Simulation summary

When Ag2AlTe3 (Cc) is calculated with v2-sregTM, the calculated energy gap is 0.0 eV.

We ran PBEsol+D3(BJ) on a 2D sheet of orthorhombic S4 Sn1 Te1 (#31) (1L) and found that its E_vac − E_VBM is 6.0 eV.

When a neutral Sb-on-In antisite (site 2 of 4) in In8P5As2Sb (Amm2) (32-atom cell, from the pure elements) is calculated with optB88-vdW (remark: doubtful: it includes the strain energy of another functional's geometry), the formation energy E_f is 1.5 eV.

When a (100)-oriented monoclinic Cd1 Hg1 S3 Zn1 surface (#4) (12.0 Å thick layer) is calculated with HSE06, the average nearest-neighbor distance is 2.397 Å, the film thickness measured between the outermost atomic centers is 10.19 Å and the shortest interatomic distance d_min is 2.325 Å.

We ran BLYP on trigonal Ba3 Fe2 O9 Pb1 (#164) and found that its calculated energy gap is 0.0 eV.

We ran N12 on Te-site As (AsTe) (site 3 of 6) in monoclinic Ge3 Sc2 Te6 (#8) (1 in every 18 substituted) and found that its density of electronic states g(E) within roughly 0.4 eV on either side of the Fermi level is 0.204 states/eV per atom.

When the (010) surface of Sr2Ag2Ga (C2/c) (12.1 Å film) is calculated with r2SCAN, the density of electronic states g(E) within roughly 0.2 eV on either side of the Fermi level is 0.667 states/eV per atom.

When trigonal Cl1 H2 K3 (#164) is calculated with SevenNet-0 (machine-learned potential), the V/N is 27 Å³ per atom.

When undoped CuAlSe2 (chalcopyrite, I-42d) is measured, the band gap is 2.7 eV (298 K). We ran HSEsol on Al-site Sb (SbAl) in chalcopyrite CuAlSe2 (#122) (1 in every 8 substituted) and found that its calculated largest eigenvalue gap in the neighborhood of the Fermi level is 1.404 eV and its calculated gap between the highest occupied and lowest unoccupied levels is 1.404 eV.

When monoclinic O2 Sn1 Zn1 (#6) is calculated with r2SCAN, the lattice constant a is 4.722 Å, the b-axis lattice constant is 3.309 Å, the c is 7.641 Å, the density is 6.017 g/cc, the average nearest-neighbor distance is 2.013 Å and the conventional unit cell angle β is 92.64 deg.

When monoclinic Cu4 Ga4 In1 Mg15 (#5) is calculated with r2SCAN, the lattice constant a is 13.87 Å, the b-axis lattice constant is 9.427 Å and the c is 9.405 Å.

When Zr substituting for Y in YCu3Al2 (Cmmm) (1 in 6) is calculated with HSE06, the density of electronic states g(E) within roughly 0.4 eV on either side of the Fermi level is 0.319 states/eV per atom.

When a (110)-oriented orthorhombic Ge1 Ni5 surface (#67) (4.0 Å thick layer) is calculated with AM05, the magnetization M is 0.3 μB per atom.

When tetragonal Au1 K1 S1 Se1 (#87) is calculated with HSE06, the density is 5.316 g/cc, the average nearest-neighbor distance is 2.660 Å, the lattice constant a is 10.98 Å, the c is 7.189 Å, the average nearest-neighbor distance around Se (CN = 2) is 2.478 Å and the average nearest-neighbor distance around S (CN = 2) is 2.355 Å.

We ran PBEsol on Fe-site Co (CoFe) (3-fold site) in tetragonal B2 Fe5 Si1 (#140) (1 in every 20 substituted) (remark: doubtful: it relaxed to a cell whose proportions differ from the given one's by over 8%) and found that its substitutional energy is 0.1 eV.

When a neutral missing Ag atom (VAg) in cubic Ag1 Pd7 (#225) (32-atom cell, Ag-rich growth conditions) is calculated with SCAN (remark: doubtful: it includes the strain energy of another functional's geometry), the formation energy E_f is 1.3 eV.

When rhombohedral Al3 Cu1 (#166) is calculated with r2SCAN, the density of electronic states g(E) within roughly 0.4 eV on either side of the Fermi level is 0.361 states/eV per atom.

When Sb-site Te (TeSb) (site 3 of 5) in trigonal Al2 As1 Ga4 Sb5 (#156) (1 in every 20 substituted) is calculated with SCAN+rVV10 (remark: doubtful: it includes the strain energy of another functional's geometry), the substitutional energy is 0.2 eV.

When a 2D sheet of rhombohedral Cl6 Hf1 Li2 (#148) (1L) is calculated with vdW-DF2, the electron affinity (EA) is 4.2 eV.

When InGa3P3Sb (P3m1) is calculated with HSE06, the calculated largest eigenvalue gap in the neighborhood of the Fermi level is 0.393 eV and the calculated gap between the highest occupied and lowest unoccupied levels is 0.393 eV.

We ran r2SCAN+D3(BJ) on a neutral Se-on-Te antisite in a sheet of Hf3S2SeTe3 (36-atom cell) and found that its electron affinity (EA) is 4.7 eV.

When Ga-site Hg (HgGa) in tetragonal Ga1 In1 S2 (#140) (1 in every 8 substituted) is calculated with r2SCAN, the lattice constant a is 7.801 Å, the c is 6.015 Å, the average distance from the impurity site to the 4 nearest atoms is 2.543 Å and the volume change per atom is -0.483 %.

We ran PBEsol on orthorhombic Fe1 Ni6 (#71) and found that its lattice constant a is 2.451 Å, its b-axis lattice constant is 3.480 Å, its c is 17.20 Å, its density is 9.238 g/cc, its average nearest-neighbor distance is 2.446 Å and its average nearest-neighbor distance around Ni (CN = 12) is 2.455 Å.

We ran r2SCAN+SOC on a (10-10)-oriented hexagonal Si1 Zr2 surface (#189) (12.7 Å thick layer) and found that its work function is 3.6 eV.

We ran HSE12s on a (100)-oriented orthorhombic Br3 Ca1 Cs1 surface (#63) (8.6 Å thick layer) and found that its E_vac − E_VBM is 6.7 eV.

When orthorhombic Co2 Ta1 V3 (#42) is calculated with SOGGA11, the density of electronic states g(E) within roughly 0.4 eV on either side of the Fermi level is 1.290 states/eV per atom and the Ta2Co–V2Co mixing energy (I4/mcm endmembers as reference) is 18.82 meV per atom.

We ran mTASK on a (110)-oriented cubic Al1 Cu1 Pt1 Ti1 surface (#216) (4.3 Å thick layer) and found that its work function is 4.1 eV.

When trigonal Pd2 Pt3 Zn4 (#164) is calculated with PBEsol, the density of electronic states g(E) within roughly 0.4 eV on either side of the Fermi level is 0.315 states/eV per atom.

We ran PBEsol on monoclinic Ba2 Ga1 Mg2 (#15) (remark: without LO-TO splitting) and found that its highest-frequency Γ mode without LO–TO splitting is 224 1/cm.

When Mo-site In (InMo) (site 3 of 3) in trigonal Cr1 Mo7 N8 (#156) (1 in every 14 substituted) is calculated with MACE-MPA-0 (machine-learned potential) (remark: doubtful), the substitutional energy is 4.4 eV.

We ran PBEsol+DMFT on a neutral Cr-on-Pt antisite (CrPt) in tetragonal Cr1 Pt1 (#123) (calculated in a cell of 32 atoms) (remark: not the ground state) and found that its largest paramagnetic-state d-shell local moment at long times is 1.611 Bohr magnetons and its maximum instantaneous local moment of a d shell is 2.608 Bohr magnetons.

We ran HSE06 on Zr-site Re (ReZr) in hexagonal O1 Zr3 (#182) (1 in every 18 substituted) and found that its density of electronic states g(E) within roughly 0.4 eV on either side of the Fermi level is 0.450 states/eV per atom.